Simulation summary

| crystal | symmetry | case | method | remark | result |
|---|---|---|---|---|---|
| Br1 I1 S2 V1 | P-1, no. 2 | lattice fixed to that of NbS2IBr | rVV10 | - | theoretical energy gap 0.73 eV |
| Ba1 Mg3 O4 | Cmmm, no. 65 | - | DFT (PBEsol) | - | cell volume per atom 12.4 Å³/atom |
| Cs1 I1 O6 Pb1 | P312, no. 149 | under 10 GPa pressure | DFT (r2SCAN) | - | cell volume per atom 16.4 Å³/atom |
| Br4 In1 Rb2 Tl1 | P2/m, no. 10 | - | DFT (PBEsol) | without LO-TO splitting | ω_max(Γ) 92 1/cm |